Calculated properties

GAM run on VTaO4 (P21/c), (010) surface, 7.0 Å film finished: largest local magnetic moment (spin contribution) = 1.993 μ_B
PBEsol run on YIn6, film with its surfaces parallel to the (100) planes, thickness of about 10 Å, with substitution of the outermost In by Ga finished: DOS within ~0.2 eV of EF = 0.502 states/eV per atom
HSE06 run on L12 TiAl3, Si substitutional on Al, 1-in-48 replacement finished: DOS within ~0.4 eV of EF = 0.433 states/eV per atom
r2SCAN run on Al2BP2As (I-4m2) finished: mean atomic volume = 18.1 Å³/atom
MS-PBEl run on BaLaPd2Sb2 (P-3m1) (remark: doubtful: it includes the strain energy of another functional's geometry) finished: E_form = -1.10 eV/atom
r2SCAN run on Hf3C2N (P-3m1), neutral N vacancy, 54 atoms per supercell finished: mean outward relaxation of the nearest neighbours around the defect = 0.066 angstrom, max. displacement of host atoms = 0.070 angstrom
r2SCAN run on Pb3Sn2S3Te2 (Cm), P substitutional on S (next to 5 Pb and 1 Sn), 1-in-9 replacement finished: lattice parameter along the a axis = 14.21 angstrom, cell parameter along the b axis = 4.321 angstrom, lattice parameter c = 10.86 angstrom, average distance from the impurity site to the 6 nearest atoms = 2.914 angstrom, ΔV/V (per-atom volumes) = -2.196 %
rev-vdW-DF2 run on La2ScPd4Sb3 (C222), Y substituting for La, 1 in 6 finished: DOS within ~0.4 eV of EF = 0.500 states/eV per atom
SevenNet-0 (machine-learned potential) run on Ba2GaAsP (Pmmn) finished: softest optical mode frequency at q = 0 (negative if unstable) = 41.62 cm⁻¹
HSE12s run on InCrS3 (Cmc2_1) finished: hole eff. mass (directional harmonic avg.) = 0.578 m_e, largest local magnetic moment (spin contribution) = 3.061 μ_B
PBEsol run on In4P2AsSb (I-4), C substitutional on As, 1-in-5 replacement finished: substitution energy = 3.22 eV
MS-B86bl run on InTeS (P2_1/c), (001) surface, 13.2-Å-thick slab finished: IP = 5.36 eV
r2SCAN run on Al2PAs (R-3m), Sb substitutional on As, dopant: Sb, 12.5% finished: DOS within ~0.4 eV of EF = 0.278 states/eV per atom
PBEsol run on Cs2TiClBr5 (I4mm) finished: bulk modulus K = 11 GPa
PET-OMat-S (machine-learned potential) run on Mg3Al2Se6 (R3), neutral Al interstitial, 33-atom supercell, referenced to the pure elements finished: defect formation energy = 1.71 eV
PET-OMat-S (machine-learned potential) run on Pt3B (P6322), C substituting for B, 1 in 6 finished: substitution energy = 2.07 eV
PBEsol run on Al3GaO4 (C2) finished: calculated density = 3.476 g/cc, average distance from each atom to its closest neighbor = 1.897 angstrom, lattice parameter along the a axis = 4.997 angstrom, cell parameter along the b axis = 8.300 angstrom, lattice parameter c = 5.000 angstrom, lattice angle β of the conventional cell = 98.54 degrees
HSE06 run on NbW3Mo2C3 (P3m1), Mn substitutional on Nb, 1-in-4 replacement finished: DOS within ~0.4 eV of EF = 0.351 states/eV per atom
PBEsol run on CuGa2AsS2 (I-4m2), In substitutional on Ga, 1-in-10 replacement finished: lattice parameter along the a axis = 3.855 angstrom, lattice parameter c = 16.19 angstrom, average distance from the impurity site to the 4 nearest atoms = 2.534 angstrom, ΔV/V (per-atom volumes) = 1.637 %
SevenNet-l3i5 (machine-learned potential) run on Y2Mg3Si2 (P-1) finished: mean atomic volume = 22.1 Å³/atom
r2SCAN run on infinite-layer SrCuO2 (P4/mmm) finished: lattice parameter along the a axis = 3.915 angstrom, lattice parameter c = 3.453 angstrom, calculated density = 5.745 g/cc, average distance from each atom to its closest neighbor = 2.121 angstrom, average bond length from Sr to its 8 closest atoms = 2.610 angstrom; vs experiment: a = 3.93, c = 3.43 Å (tetragonal); SrCuO2 (Cmcm): density 5.32 g/cm³ (single crystal, X-ray density)
PBEsol run on Li6La2Ag7Au (Pm) finished: DOS within ~0.4 eV of EF = 0.432 states/eV per atom, E_mix (ref. Li3LaAg4 and Li3LaAu4, both R-3m) = -11.87 meV atom⁻¹
PBEsol run on ZrNiPt7 (Fmm2) finished: mean atomic volume = 14.9 Å³/atom
HSE06 run on Li2WO4-IV (C2/c), (100) surface, 9.8 Å film finished: IP = 6.83 eV
GAM run on Sc4PdZnGa2 (R-3m), (11-20) surface, 11.7 Å film finished: DOS within ~0.2 eV of EF = 0.816 states/eV per atom
SevenNet-l3i5 (machine-learned potential) run on In6AlP6As (P1), Se substitutional on P (site 4 of 6), 1-in-12 replacement finished: substitution energy = -0.44 eV
PBEsol run on Sr4MoAlO8 (Cmmm), neutral Mo interstitial, 28-atom supercell, referenced to the pure elements finished: defect formation energy = 8.31 eV
TM run on Ti8MoWRh6 (I4/mmm) finished: DOS within ~0.4 eV of EF = 0.924 states/eV per atom
PBEsol run on LuPtAl (Pnma), neutral Lu vacancy, 24-atom cell finished: DOS within ~0.4 eV of EF = 0.463 states/eV per atom
r2SCAN run on Rb2KRhCl6 (P-3m1), S substitutional on Cl, 1-in-18 replacement finished: substitution energy = 2.31 eV
r2SCAN+D3(BJ) run on Hf4SSe6Te (P3m1), neutral Se vacancy (site 1 of 6), 36-atom cell, from the pure elements finished: defect formation energy = 4.01 eV
HSE06 run on AuCu2Zn (F222) finished: DOS within ~0.4 eV of EF = 0.236 states/eV per atom